First-principles data

GeO<sub>5</sub>W (space group Ima2) by r2SCAN+rVV10 => energy of formation -2.08 eV/atom